First-principles data

rhombohedral Pr₂Co₁₄Al₃(011̄2) surface [No. 166] by r2SCAN → surface energy γ 1.75 J/m2
rhombohedral MnBe₂Si(0001) surface [No. 160] by r2SCAN → surface energy γ 1.50 J/m2
orthorhombic Hf₃AuN(011) surface [No. 63] by r2SCAN → surface energy γ 2.04 J/m2
La5Sb3 [P63/mcm], (11-22) surface by r2SCAN+rVV10 → surface energy γ 0.94 J/m2
tetragonal ZrCuSiAs(111) surface [No. 129] by r2SCAN → surface energy γ 1.51 J/m2
rhombohedral Co₃Ru₄(011̄2) surface [No. 166] by r2SCAN → surface energy γ 1.95 J/m2
orthorhombic La₄ZnTe₃(010) surface [No. 65] by r2SCAN+rVV10 → surface energy γ 0.68 J/m2
monoclinic SrLaMgRuO₆(113̄) surface [No. 7] by r2SCAN → surface energy γ 1.41 J/m2